Calculated properties

At the DFT (r2SCAN) level, bct indium shows a density of states within about 0.4 eV of the Fermi level of 0.410 states/eV per atom.
At the LAK level, Al3Ir2Co (P-3m1, #164) (remark: doubtful) shows a density of states within about 0.4 eV of the Fermi level of 0.290 states/eV per atom.
At the DFT (LDA) level, ordered Mo0.5W0.5C (Pmm2, #25) ((1,1) superlattice) shows a density of states within about 0.4 eV of the Fermi level of 0.192 states/eV per atom.
At the PW91 level, Au (Im-3m) (remark: doubtful) shows a density of states within about 0.4 eV of the Fermi level of 0.280 states/eV per atom.
At the DFT (LDA) level, AlB2-type titanium diboride (P6/mmm, #191) shows a density of states within about 0.4 eV of the Fermi level of 0.131 states/eV per atom.
At the LDA (VWN) level, B2 RhAl (Pm-3m) shows a density of states within about 0.4 eV of the Fermi level of 0.286 states/eV per atom.
According to DFT (PBEsol), molybdenum has a density of states within about 0.4 eV of the Fermi level of 0.635 states/eV per atom, a shear modulus (Hill average) of 125.4 GPa, a Young's modulus (Hill average) of 327.4 GPa, an elastic constant C11 of 494.5 GPa, an elastic constant C12 of 174.0 GPa and an elastic constant C44 of 106.3 GPa. In experiments on it, the shear modulus is 117 GPa (297 K), the Young's modulus is 331 GPa (298 K), the C11 is 440.8 GPa (single crystal, 298 K, adiabatic), the C12 is 172 GPa (cubic, single crystal, 298 K, adiabatic) and the C44 is 110 GPa (bcc, single crystal, 298 K).
At the LAK level, AlB2-type NbB2 (P6/mmm) shows a density of states within about 0.4 eV of the Fermi level of 0.301 states/eV per atom.
According to DFT (LDA), pyrite-type gold diantimonide (external pressure of 4 GPa) has a density of states within about 0.4 eV of the Fermi level of 0.386 states/eV per atom.
According to DFT (PBE), RhIr (P4/mmm, #123) has a density of states within about 0.4 eV of the Fermi level of 1.202 states/eV per atom and an energy of mixing from Ir and Rh in the Fm-3m structure of 0.297 meV/atom.
According to DFT (PBEsol), AlB2-type lutetium diboride has a density of states within about 0.4 eV of the Fermi level of 0.274 states/eV per atom, a shear modulus (Hill average) of 183.7 GPa, a Young's modulus (Hill average) of 415.7 GPa, an elastic constant C11 of 448.3 GPa, an elastic constant C12 of 49.98 GPa and an elastic constant C13 of 84.30 GPa.
At the DFT (r2SCAN) level, Ir3Rh (Pm-3m) shows a density of states within about 0.4 eV of the Fermi level of 1.038 states/eV per atom and an energy of mixing from Ir and Rh in the Fm-3m structure of -12.79 meV/atom.
At the DFT (LDA) level, ZnY (R-3m, #166) shows a density of states within about 0.4 eV of the Fermi level of 0.921 states/eV per atom.
According to DFT (LDA), CsCl-type RhMg has a density of states within about 0.4 eV of the Fermi level of 0.790 states/eV per atom.
At the DFT (PBEsol) level, PbYS2 (P4/mmm, #123) shows a density of states within about 0.4 eV of the Fermi level of 0.436 states/eV per atom, a highest zone-centre vibration of the computed cell of 208.8 cm⁻¹ and an energy of mixing from YS and PbS in the Fm-3m structure of 143.9 meV/atom.
At the DFT (LDA) level, half-Heusler NiMgSb shows a density of states within about 0.4 eV of the Fermi level of 0.483 states/eV per atom.
According to r2SCAN+rVV10, rock salt zirconium carbide (Fm-3m, #225) has a density of states within about 0.4 eV of the Fermi level of 0.134 states/eV per atom.
According to DFT (PBEsol), Si2GeC (P-4m2, #115) has a density of states within about 0.4 eV of the Fermi level of 0.201 states/eV per atom.
According to DFT (PBEsol), CuAl3 (Pm-3m, #221) has a density of states within about 0.4 eV of the Fermi level of 0.350 states/eV per atom, a shear modulus (Hill average) of 39.96 GPa, a Young's modulus (Hill average) of 105.9 GPa, a highest zone-centre vibration of the computed cell of 340.2 cm⁻¹, a Poisson's ratio (Hill average) of 0.325 and a longitudinal speed of sound in a polycrystal of 6.153 km/s.
At the DFT (PBE) level, hexagonal close-packed lithium shows a density of states within about 0.4 eV of the Fermi level of 0.468 states/eV per atom.
According to DFT (PBEsol), copper has a density of states within about 0.4 eV of the Fermi level of 0.317 states/eV per atom, a shear modulus (Hill average) of 59.00 GPa, a Young's modulus (Hill average) of 158.2 GPa, an elastic constant C11 of 205.3 GPa, an elastic constant C12 of 144.8 GPa and an elastic constant C44 of 92.14 GPa. When it is measured, the shear modulus is 48.3 GPa (fcc), the Young's modulus is 125 GPa (annealed), the C11 is 168.4 GPa (single crystal, 300 K, adiabatic), the C12 is 123.9 GPa (single crystal, 298 K) and the C44 is 75.7 GPa (single crystal, 298 K).
At the DFT (PBEsol) level, ZrNb2B6 (R-3m) shows a density of states within about 0.4 eV of the Fermi level of 0.270 states/eV per atom, a shear modulus (Hill average) of 225.1 GPa, a Young's modulus (Hill average) of 534.0 GPa, a highest zone-centre vibration of the computed cell of 803.6 cm⁻¹, an energy of mixing from ZrB2 and NbB2 in the P6/mmm structure of 1.709 meV/atom and a Poisson's ratio (Hill average) of 0.186.
According to DFT (PBEsol), Bi2La3Sr (Immm, #71) has a density of states within about 0.4 eV of the Fermi level of 1.139 states/eV per atom, a highest zone-centre vibration of the computed cell of 123.2 cm⁻¹ and an energy of mixing from Sr2Bi and La2Bi in the I4/mmm structure of 107.2 meV/atom.
At the DFT (PBEsol) level, rhodium shows a density of states within about 0.4 eV of the Fermi level of 1.349 states/eV per atom, a shear modulus (Hill average) of 180.1 GPa, a Young's modulus (Hill average) of 449.5 GPa, an elastic constant C11 of 477.8 GPa, an elastic constant C12 of 206.9 GPa and a highest zone-centre vibration of the computed cell of 240.1 cm⁻¹. In experiments on it, the shear modulus is 147 GPa (fcc, 298 K, annealed), the Young's modulus is 379 GPa (293 K, low reliability), the C11 is 413 GPa (single crystal) and the C12 is 194 GPa (single crystal).
According to DFT (PBEsol), Ti3LuH8 (Pm-3m, #221) has a density of states within about 0.4 eV of the Fermi level of 0.413 states/eV per atom, a shear modulus (Hill average) of 39.88 GPa, a Young's modulus (Hill average) of 108.8 GPa, a highest zone-centre vibration of the computed cell of 1312 cm⁻¹, an energy of mixing from LuH2 and TiH2 in the Fm-3m structure of 35.72 meV/atom and a Poisson's ratio (Hill average) of 0.364.
According to LAK, Al2PN (P-4m2, #115) has a density of states within about 0.4 eV of the Fermi level of 0.088 states/eV per atom.
At the DFT (LDA) level, LaPb3 (Pm-3m) (remark: doubtful) shows a density of states within about 0.4 eV of the Fermi level of 0.554 states/eV per atom.
At the r2SCAN+D3(BJ) level, rhombohedral Bi (R-3m) (remark: doubtful) shows a density of states within about 0.4 eV of the Fermi level of 0.133 states/eV per atom.
At the DFT (PBEsol) level, fcc lanthanum (Fm-3m, #225) shows a density of states within about 0.4 eV of the Fermi level of 1.628 states/eV per atom.
At the DFT (PBE) level, B2 RuV (Pm-3m, #221) (remark: doubtful) shows a density of states within about 0.4 eV of the Fermi level of 1.459 states/eV per atom.
At the DFT (PBEsol) level, OsAl (Pm-3m) shows a density of states within about 0.4 eV of the Fermi level of 0.672 states/eV per atom, a shear modulus (Hill average) of 128.5 GPa, a Young's modulus (Hill average) of 330.2 GPa, an elastic constant C11 of 376.8 GPa, an elastic constant C12 of 195.3 GPa and an elastic constant C44 of 162.2 GPa.
According to DFT (PBE), AlB2-type scandium diboride (P6/mmm, #191) has a density of states within about 0.4 eV of the Fermi level of 0.298 states/eV per atom.